- GaSiO3 in P-31m, +0.75% shear strain between [1-100] and [0001]: BLYP effective mass of electrons 0.35 mₑ
- Cd3HgZn4Se8 (cadmium mercury zinc selenide) in R3m: vdW-DF2 calculated band gap Eg 0.00 eV
- Al3B5N8 in P-6m2, at 6 GPa: r2SCAN+D3(BJ) lattice constant a 2.737 angstrom, c-axis lattice parameter 24.40 angstrom, density 2.591 g/cm3, nearest-neighbor distance averaged over all atoms 1.594 angstrom, minimum first-shell coordination distance d_min of B 1.580 angstrom, largest B–ligand distance in the first coordination shell 1.580 angstrom
- LiCo2IO6 in R3, +0.75% biaxial strain in the (10-10) plane: CHGNet 0.3.0 (machine-learned potential) (remark: doubtful: the cells may differ in a second way, such as a distortion that only some of them made, so their differences needn't come from the stated change) E_strained − E_unstrained -13.70 meV per atom, average in-plane stress (tensile positive) -2.234 GPa
- Ta2CrPd9 intermetallic in P4/mmm: r²SCAN magnetic moment 0.36 μB/atom
- B19 TiPt: r²SCAN (remark: doubtful: two programs disagree under PBEsol) refractive index n (λ = 589 nm) 3.168
- Lu3IrO in R-3c: MS1 average DOS within approximately ±0.2 eV of the Fermi level 0.842 states/eV per atom
- 1T-hafnium disulphide: rev-vdW-DF2 harmonic mean of the directional hole effective masses 0.707 mₑ, Hill shear modulus 27.59 GPa, VRH Young's modulus 66.92 GPa, second-order elastic constant C11 144.6 GPa, second-order elastic constant C12 27.02 GPa
- MgHg3S2Se2 in R3m, +1% biaxial strain in the (0001) plane: HSE calculated band gap Eg 0.49 eV
- PbSe in Pm-3m, at 2 GPa: r²SCAN average band velocity magnitude at EF 4.816 10⁵ m/s
- In4Pd6SnPb intermetallic in C2/m: r²SCAN calculated band gap Eg 0.00 eV
- Sr4CaHg in P4/mmm: HSE second-order elastic constant C33 20.57 GPa, second-order elastic constant C44 10.25 GPa, Voigt-Reuss-Hill Poisson ratio ν_VRH 0.278, polycrystalline P-wave velocity 2.720 km/s, transverse sound velocity vt of the polycrystalline aggregate 1.507 km/s, θD from the mean sound velocity 139.3 K
- B5PBi2Sb2 in I-4m2: PET-OMAD-S (machine-learned potential) Hill shear modulus 65.80 GPa, VRH Young's modulus 161.3 GPa, second-order elastic constant C11 202.3 GPa, second-order elastic constant C12 35.03 GPa, second-order elastic constant C13 57.81 GPa, second-order elastic constant C33 176.5 GPa
- BaOsF6 (barium osmium fluoride) in R-3m: GGA-PBEsol Hill shear modulus 12.32 GPa, VRH Young's modulus 34.41 GPa, second-order elastic constant C11 77.34 GPa, second-order elastic constant C12 45.31 GPa, second-order elastic constant C13 38.41 GPa, second-order elastic constant C33 97.73 GPa
- CaPbAl2O5 (calcium lead aluminum oxide) in Cm: WC effective mass of electrons 0.43 mₑ
- ScGa2AlN4 (scandium gallium aluminum nitride) in Pmm2: r²SCAN effective mass of electrons 0.29 mₑ